We ran DFT (r2SCAN) on tetragonal intermetallic Mg₂PdAu (P4/mmm, #123) and found that its energy of formation is -0.7 eV per atom.